crystal	case	theory	remark	result
H/Si(100)-(2×1) (1 H on each dimer atom)	ordered monolayer of the alkene C8H7F9 (Si-H* + R-CH=CH2 → Si-CH2CH2R*, R = 1H,1H,2H,2H-perfluorohexyl), grafting density 2.26 molecules/nm², 2 per simulation cell	optB88-vdW on rev-vdW-DF2 geometries	not checked against measurements	reaction energy per molecule (from the uncoated surface and the gas, negative if favourable) -2.12 eV
unmodified HfO₂(1̄11) in the monoclinic phase	ordered monolayer of the sulfonic acid C4H10O3S (R-SO3H → RSO3* + H*, R = butyl, H* on a surface anion), grafting density 4.58 molecules/nm², 2 per simulation cell	rev-vdW-DF2	not checked against measurements	reaction energy per molecule (from the uncoated surface and the gas, negative if favourable) -2.59 eV; reaction energy per area (from the uncoated surface and the gas, negative if favourable) -11.9 eV/nm²
adsorbate-free Cu(100) surface	ordered monolayer of the thiol C6H6S (R-SH → RS* + ½ H2, R = phenyl), grafting density 3.94 molecules/nm², 2 per simulation cell	rev-vdW-DF2	not checked against measurements; without the metal adatoms that real thiolates bind	reaction energy per molecule (from the uncoated surface and the gas, negative if favourable) -1.78 eV; reaction energy per area (from the uncoated surface and the gas, negative if favourable) -7.0 eV/nm²
bare anatase TiO2(101)	ordered monolayer of the amine C12H27N (R-NH2 → RNH2*, R = dodecyl), 3.45 molecules per nm², 2 per cell	BEEF-vdW on rev-vdW-DF2 geometries	not checked against measurements	reaction energy per molecule (from the uncoated surface and the gas, negative if favourable) -1.73 eV